amorphous InGaZnO4 (cooled at 3 K/ps), O atom (bonded to 3 In and 1 Ga at 1.85 to 2.29 Å), defect-free, quenched sample 5 | r2SCAN with semicore states (remark: such values missed their lab check; a learned potential made the glass) | ¹⁷O quadrupole coupling C_Q (eQV_zz/h): 2.99 MHz